Computed values

| crystal | case | method | result |
|---|---|---|---|
| the first transition state in the aqueous cleavage of the Si-O bond of Si(OH)3-OPO(OH)2 (a cluster model of phosphosilicate glass) by OH⁻ with N(CH3)4⁺ | 3 further explicit waters, etchant at 1 mol/L, its parts already together, associative path; at this point: Si-O forms and H transfer | ωB97M-V/SMD//B3LYP-D4 | Si–O(leaving group) Wiberg bond index 0.60; q_IAO(central Si) 1.87 e; IAO partial charge of the leaving oxygen atom -0.99 e; Wiberg bond index of the forming Si–O bond 0.46 |
| the first intermediate in the aqueous cleavage of the Si-O bond of Si(CH3)F2-OSiH3 (a cluster model of a low-k organosilicate) by water (helped by H3PO4) | 3 further explicit waters, etchant at 1 mol/L, associative path; at this point: adduct | ωB97M-V/SMD//B3LYP-D4 | Si–O(leaving group) Wiberg bond index 0.66; q_IAO(central Si) 1.88 e; IAO partial charge of the leaving oxygen atom -0.99 e |
| first transition state (TS1) for OH⁻ attack on Si(OH)F2-OSiH3 (a cluster representing SiO2) leading to Si–O bond rupture in water | no further explicit waters, etchant at 1 mol/L, associative path; at this point: Si-O forms and H transfer | ωB97M-V/SMD//B3LYP-D4 | Si–O(leaving group) Wiberg bond index 0.74; q_IAO(central Si) 2.02 e; IAO partial charge of the leaving oxygen atom -1.02 e; Wiberg bond index of the forming Si–O bond 0.15 |
| first transition state in the aqueous cleavage of the Si-O bond of Si(SiH3)3-OH (a cluster model of silicon) by OH⁻ | 3 further explicit waters, etchant at 1 mol/L, associative path; at this point: Si-O forms and H transfer | ωB97M-V/SMD//B3LYP-D4 | Si–O(leaving group) Wiberg bond index 0.68; q_IAO(central Si) 0.52 e; IAO partial charge of the leaving oxygen atom -0.93 e; Wiberg bond index of the forming Si–O bond 0.09 |
| third transition state in the aqueous cleavage of the Si-O bond of Si(CH3)2(OH)-OSiH3 (a cluster model of a low-k organosilicate) by HF with HCl | 3 further explicit waters, etchant at 1 mol/L, its parts already together, associative path; at this point: Si-O breaks and H transfer | ωB97M-V/SMD//B3LYP-D4 | Si–O(leaving group) Wiberg bond index 0.20; q_IAO(central Si) 1.74 e; IAO partial charge of the leaving oxygen atom -0.87 e |
| first transition state in the aqueous cleavage of the Si-O bond of Si(CH3)2(OH)-OSiH3 (a cluster model of a low-k organosilicate) by two HF | 3 further explicit waters, etchant at 1 mol/L, its parts already together, associative path; at this point: Si-F forms and 4 H transfers | ωB97M-V/SMD//B3LYP-D4 | Si–O(leaving group) Wiberg bond index 0.75; q_IAO(central Si) 1.69 e; IAO partial charge of the leaving oxygen atom -1.00 e; Wiberg bond index of the forming Si–F bond 0.14 |
| the second transition state in the aqueous cleavage of the Si-O bond of Si(OH)3-OH by acid hydrolysis with H3O⁺ | 4 further explicit waters, etchant at 1 mol/L, associative path; at this point: Si-O breaks and 2 H transfers | ωB97M-V/SMD//B3LYP-D4 | Si–O(leaving group) Wiberg bond index 0.35; q_IAO(central Si) 1.90 e; IAO partial charge of the leaving oxygen atom -0.71 e |
| first transition state in the aqueous cleavage of the Si-O bond of Si(CF3)(OH)2-OSiH3 (a cluster model of a low-k film or a silane's monolayer) by water (helped by H3PO4) | 3 further explicit waters, etchant at 1 mol/L, associative path; at this point: Si-O forms | ωB97M-V/SMD//B3LYP-D4 | Si–O(leaving group) Wiberg bond index 0.72; q_IAO(central Si) 1.76 e; IAO partial charge of the leaving oxygen atom -1.01 e; Wiberg bond index of the forming Si–O bond 0.22 |
| second transition state in the aqueous cleavage of the Si-O bond of SiH(CH3)2-OSiH3 (a cluster model of a silylated oxide or low-k film) by HF2⁻ | 3 further explicit waters, etchant at 1 mol/L, associative path; at this point: Si-O breaks and H transfer | ωB97M-V/SMD//B3LYP-D4 | Si–O(leaving group) Wiberg bond index 0.19; q_IAO(central Si) 1.40 e; IAO partial charge of the leaving oxygen atom -0.97 e |